Simulation summary

* hydroxylated monoclinic ZrO2(001), with 7.5 bridging OH per nm², C atom (in C6H16HfN2; bonded to 2 H, N and C; one of 2 alike) of the adsorbed product of the step O-H* + O-Hf(NEtMe)3* → (O)2Hf(NEtMe)2* + HNEtMe (earlier: Hf(NEtMe)4 binds at O-H and loses NEtMe as HNEtMe), coverage 0.93 per nm²: r2SCAN on r2SCAN+rVV10 geometries (remark: the product may have lower forms) Bader effective charge of carbon in the ground state 0.34 e, Bader charge of C with the core hole (hole charge included) -0.77 e, ΔN_Bader of the adsorbate (core-hole state minus ground state, overestimates charge transfer) 0.17, range of initial-state C 1s core-level shifts among like atoms (max − min) 0.13 eV
* uncovered TiN(100), band of the N-Si stretch of Si bonded to three C and N (mixed with the Ti-N stretch of N bonded to Si and five Ti; motion of the slab's own bonds; one mode per cell) at the reacting site after the step SiMe3Cl → SiMe3* + Cl*, simulation cell of 1.2 nm²: GGA-PBEsol (remark: the product may have lower forms) average length of the stretching bonds 1.774 Å